DFT-PBEsol gives Os2TiGa (space group Fm-3m, cubic) (compare: mixture) a V_PBEsol of 14.00 Å³ per atom and an E_form at the PBEsol level of -0.366 eV/atom.
DFT-r2SCAN gives LaIr2P (space group P4/nmm) a volumetric mass density of 11.71 g cm⁻³, a cohesive energy (E_coh) of 6.16 eV/atom and an electronic density of states at the Fermi level N(EF) of 0.72 per eV per atom.
DFT-r2SCAN gives GdCu3Al2 (space group Cmmm, orthorhombic) a formation energy from the elements of -0.4 eV/atom.
DFT-r2SCAN gives ZnBe4O5 (space group P2_1, monoclinic) a total magnetic moment per atom of 0.0 μB/atom.
r²SCAN+rVV10 gives NaGeCl3 (space group P2_13, cubic) a calculated energy gap of 4.1 eV.
r²SCAN+D4 predicts that CPNF2 (space group Pmn2_1, orthorhombic) has a volume per atom of 16 Å³ per atom.
DFT-HSE06 gives HgTaI2Br5 (space group P1, triclinic) a calculated energy gap of 2.6 eV.
DFT-r2SCAN gives Ba3Gd2Sc2O9 (space group R32, rhombohedral) a volume per atom of 16 Å³ per atom.
the RPA on the volume (on PBEsol's orbitals) predicts that FrCsPdBr4 (space group C2/m, monoclinic) has a RPA equilibrium volume of 37.53 Å³ per atom.
DFT-HSE06 predicts that KCoO2 (space group I-42d, tetragonal) has a calculated min. direct gap of 2.81 eV, a volumetric mass density of 3.59 g cm⁻³ and an energy above the lowest-energy combination of other phases of 16 meV/atom. In the lab, KCoO2 (tetragonal, P4/nmm) shows a density of 3.65 g/cm³ (powder, directly measured, not X-ray density).
DFT-PBE gives Cr3N2H (space group R-3m) a maximum atomic magnetic moment μ_max of 0.46 μ_B, a μ0M of 0.00 T, an absolute DOS spin polarization at EF of 0.0 % and an energy of the lowest non-ferromagnetic order relative to the ferromagnetic state of -1 meV per magnetic atom.
r²SCAN+U predicts that Cs2TlMoF6 (space group Fm-3m, cubic) has a maximum atomic magnetic moment μ_max of 1.75 μ_B, a μ0M of 0.17 T and an energy of the lowest non-ferromagnetic order relative to the ferromagnetic state of 0.0 meV per magnetic atom.
r²SCAN+rVV10 predicts that BaSi2-type strontium digermanide has a formation energy from the elements of -0.6 eV/atom.
DFT-r2SCAN gives ThIrP (space group I4_1md, tetragonal) a formation energy from the elements of -1.4 eV/atom.
PBEsol+DMFT at 600 K with a fixed double counting predicts that KCo2P2 (space group I4/mmm, tetragonal) (double counting: fixed, kelvin: 600) has a DMFT magnetic-ion character of the band-edge states (lesser of the two edge values, 0 if there is no gap or a broad band defines it) of 0.0 %.
r²SCAN+rVV10 gives GST225 (Ge2Sb2Te5) (space group P3m1, trigonal) a volume per atom of 30 Å³ per atom.